Calculated properties

[r²SCAN] Y8P3OSe4 (R-3m, no. 166): CIELAB lightness L* = 49, CIE 1976 a* coordinate = 25, b* value = -5, chroma (C*ab) = 26
[r²SCAN+rVV10 shifted to the HSE06 gap] K3BiNp2Se6 (C2/m): refractive index at 589 nm approximately along c* = 2.42, refractive index at 589 nm for light polarized along b = 2.68, n(589 nm) at 4° from the a axis = 2.89
[r²SCAN+rVV10] Tl2CaThSe4 (P2/m): Vzz at the Ca nucleus = 0.75 ×10²¹ V/m², EFG asymmetry parameter η at the Ca site = 0.22, absolute value of the nuclear quadrupole coupling constant of calcium = 0.741 MHz, max. NQR freq. (Ca) = 0.158 MHz, Vzz at the Th nucleus = -13.3 ×10²¹ V/m², EFG asymmetry parameter η at the Th site = 0.96
[r²SCAN] IrCoY (Imma, no. 74): average Bader volume of Y = 14.1 Å3, average Bader volume of Co = 13.9 Å3, average Bader volume of Ir = 22.4 Å3
[r²SCAN+U] FeSbO4 (I-4m2, no. 119): net spin moment = 0.00 μB per atom
[r²SCAN] Sc3Ru3Sn2Si (P-62m): mean imaginary dielectric constant ε₂ due to interband transitions at wavelengths of 800 to 2500 nm = 18
[r²SCAN] Pd3Si (C2/m, no. 12): number of 4d electrons per palladium atom in filled states = 9.3, DOS-weighted average of E − EF over occupied Pd 4d states = -3.30 eV, number of 3p electrons per silicon atom in filled states = 2.5, DOS-weighted average of E − EF over occupied Si 3p states = -4.72 eV
[r²SCAN] Np2CaCs3O9 (P-3m1, no. 164): minimum Np–O interatomic distance = 1.97 angstrom, minimum Ca–O interatomic distance = 2.46 angstrom, minimum Cs–O interatomic distance = 3.08 angstrom
[r²SCAN+U] CuCr2O4H (P-6m2): mean Bader charge on copper atoms = 0.60 e, mean Bader charge on chromium atoms = 1.86 e, mean Bader charge on oxygen atoms = -1.24 e, mean Bader charge on hydrogen atoms = 0.65 e
[r²SCAN] Au3Cu4Mg2 (C2/m, no. 12): average volume per atom = 14.7 Å³ per atom
[r²SCAN] Y5CN4 (R-3m): yttrium 4d density of states at the Fermi energy per eV per yttrium atom = 0.080, carbon 2p density of states at the Fermi energy per eV per carbon atom = 0.76, nitrogen 2p density of states at the Fermi energy per eV per nitrogen atom = 0.082
[r²SCAN+U] FeLi2SiO4 (Pnma, no. 62): number of 3d electrons per iron atom in filled states = 6.2, occupied Fe 3d band centre relative to the VBM = -3.28 eV, number of 3p electrons per silicon atom in filled states = 0.9, occupied Si 3p band centre relative to the VBM = -5.49 eV, number of 2p electrons per oxygen atom in filled states = 5.3, occupied O 2p band centre relative to the VBM = -3.93 eV
[HSE06] CuGeO3 (C2/m, no. 12): largest magnitude of the magnetisation integrated over one Cu-centred atomic sphere = 0.76 μB
[r²SCAN+rVV10] MnNiZnTe3 (P21/m, no. 11): ρλ along the worst axis = 94.2 ×10⁻¹⁶ Ω m², transport spin polarization = 29 %
[r²SCAN] AlZn2La3 (P-3m1, no. 164): CIELAB lightness L* = 82, CIE 1976 a* coordinate = -3, b* value = -2, chroma (C*ab) = 4
[HSE06] UCaLiBr6 (P-31c, no. 163): theoretical Eg (direct) = 3.17 eV
[r²SCAN] AgLiC2 (P-6m2, no. 187): Vzz at the Li nucleus = 0.24 ×10²¹ V/m², EFG asymmetry parameter η at the Li site = 0.00, absolute value of the nuclear quadrupole coupling constant of lithium = 0.233 MHz, max. NQR freq. (Li) = 0.116 MHz, Vzz at the Ag nucleus = -35.7 ×10²¹ V/m², EFG asymmetry parameter η at the Ag site = 0.00
[r²SCAN] RhGd2LiO6 (P21/c, no. 14): mean Bader charge on lithium atoms = 0.90 e, mean Bader charge on gadolinium atoms = 2.18 e, mean Bader charge on rhodium atoms = 1.75 e, mean Bader charge on oxygen atoms = -1.17 e
[r²SCAN] CoMg2LaCa (P4/mmm, no. 123): ρλ along the worst axis = 41.0 ×10⁻¹⁶ Ω m²
[r²SCAN] Al2IrY (Cmcm, no. 63): minimum Ir–Al interatomic distance = 2.54 angstrom, minimum Y–Ir interatomic distance = 2.87 angstrom
[r²SCAN] YGa2Al (Cmcm): ε2 at 3 eV excluding the intraband (Drude) term = 24, ε2 at 5 eV excluding the intraband (Drude) term = 6.9
[r²SCAN] Co2CaB2 (I4/mmm, no. 139): average volume per atom = 12.4 Å³ per atom
[r²SCAN] LuEuLiS3 (C2/m, no. 12): average Bader volume of Li = 3.7 Å3, average Bader volume of Eu = 19.7 Å3, average Bader volume of Lu = 13.6 Å3, average Bader volume of S = 29.9 Å3
[r²SCAN] VAmSr2O6 (Fm-3m, no. 225): Am-projected spin moment magnitude from a calculation with spin-orbit coupling = 4.53 μB, V-projected spin moment magnitude from a calculation with spin-orbit coupling = 0.59 μB, total spin magnetic moment with spin-orbit coupling = 5.81 μB per formula unit